Simulation summary

According to PBEsol, In7PbO12 in P1 (close pair) has a calculated widest gap in the density of states around EF of 0.570 eV and a calculated occupied-unoccupied gap of 0.570 eV.
At the rVV10 level, a Bi-on-Te substitution (BiTe) in HfTiSe₃Te in P3m1 (1 out of 4) shows a ΔE_sub of 1.22 eV.
According to LDA, a neutral In vacancy defect (VIn) (next to 4 P) in In₅N₂P₂Sb in I4̄m2 (30-site supercell) has a D(E) averaged from about 0.4 eV below to about 0.4 eV above EF of 0.289 states/eV per atom.
According to r²SCAN, a S-on-P substitution (SP) (site 1 of 2) in In₆P₂As₃Sb in P1 (1 out of 4) (remark: doubtful) has a ΔE_sub of -0.10 eV.
At the r²SCAN level, a neutral S vacancy (site 4 of 5) in Mg2Cd3S5 in R3m (30-atom cell) shows an average nearest-neighbor outward relaxation at the defect site of -0.323 angstrom and a largest displacement of a host atom of 0.430 angstrom.
At the r²SCAN level, the (010) facet of Cu₂HgGeS₃Te in Cm (11.9 Å thick layer) shows a surface energy of 0.40 J/m^2.
According to PBEsol, a neutral Cu antisite on the S site (CuS) in CuHgSI in Pna2₁ (32-site supercell) (remark: doubtful) has a total spin magnetic moment of the cell of 0.000 μ_B and a maximum atom-resolved spin moment of 0.000 μ_B.
According to TPSS, InGa₂BNP₃ in P1 (remark: doubtful: it includes the strain energy of another functional's geometry) has a mixing energy relative to Ga₃BNP₃ and In₃BNP₃ in the Cm structure of 35.51 meV per atom.